DFT results

* W((CH3)3CN) adsorbed on Si-terminated tetragonal WSi2(112): optB88-vdW//rev-vdW-DF2 (remark: the same calculation in rev-vdW-DF2 missed its lab check) formation energy (against W(s), CH4(g), NH3(g) and H2(g)) 2.20 eV
* reaction Mo(Cp)* + H* → Mo* + CpH* on Mo(110): RPBE//rev-vdW-DF2 (remark: the saddle is only one stage's, and another may be higher; the barrier may be far too high, as the path may not begin at the reactant's lowest pose; DFT didn't follow the whole path) activation barrier from the separately adsorbed reactants 0.80 eV
* C–C bond cleavage in star-shaped C4* to give CCC* + C* on the Ir(111) surface, star-C4: three bare carbon atoms around a fourth: rev-vdW-DF2 (remark: not checked against measurements) reaction energy (each species adsorbed separately) -0.29 eV
* the reaction cyclo[CH(SiI2)CHCHCHCH]* → (Cp)* + SiI2* on Co/Si-terminated CoSi(100): harmonic transition-state theory on optB88-vdW//rev-vdW-DF2 (remark: the same calculation in rev-vdW-DF2 missed its lab check on barriers; a bond is so stretched that an adsorbate may be little more than its pieces; the barrier may be far too high, as the path may not begin at the reactant's lowest pose) log10 of the forward rate constant in s⁻¹ (200 °C) 5.2, log10 of the forward rate constant in s⁻¹ (300 °C) 6.7, log10 of the forward rate constant in s⁻¹ (400 °C) 7.8
* 2H-WSe2 (P63/mmc) with P on 6.25% of the Se sites (2.0×10²¹ cm⁻³), bulk layered crystal, periodic array of neutral dopants, at the undoped r2SCAN+rVV10 lattice, no spin-orbit coupling: TASK on r2SCAN+rVV10 geometries (remark: the same calculation in HSE06 missed its lab check) optical effective mass (undoped host with as many holes in rigid bands) 0.867 m_e, unscreened plasma energy (undoped host with as many holes in rigid bands) 1.79 eV
* amorphous W2C, without spin: PBEsol on rescaled r2SCAN cells (remark: not checked against measurements; a learned potential made the glass) density 16.73 g/cm³
* Ge-substituted Pca2₁ ZrO₂, 6.25% of cation sites, no applied stress, one quasirandom Zr₃₀Ge₂O₆₄ supercell, single-domain homogeneous reversal, Pbcm-mediated, O crossing from one side of the cation planes to the other: r2SCAN+rVV10 volume per cation site (at the transition state) 32.69 Å³, calculated band gap (at the transition state) 4.1 eV
* rearranged form of bare β-Si3N4(0001), after replacing 2 N by 3 O at 2.7 places per nm², reaction 2 N(surface) + 3/2 O2(g) → 3 O(surface) + N2(g), simulation cell with a 1.50 nm² cross-section parallel to the surface: HSE06//r2SCAN+rVV10 (remark: not checked against measurements; a rebuilt layer, which a real surface needn't reach; its edge-sharing tetrahedra may be unusually reactive) mean reaction energy (from zero up to this coverage) -10.92 eV